[r2SCAN] Hf-Nb-Mn compound Hf₂NbMn (P4/mmm, #123): resistivity times mean free path along worst axis = 26.9 ×10⁻¹⁶ Ω m²
[r2SCAN] ordered SrIn₂.₅Al₁.₅ (P4̄m2, #115): mean Bader charge (Sr) = 1.40 e, mean Bader charge (In) = -0.59 e, mean Bader charge (Al) = 0.05 e
[HSE06] barium yttrium titanium oxide Ba₆Y₂Ti₄O₁₇ (P6₃/mmc, #194): calculated least direct gap = 4.35 eV, calculated band gap with spin-orbit coupling = 4.35 eV
[HSE06] MoO(PO₄) (Cc, #9): calculated least direct gap = 2.31 eV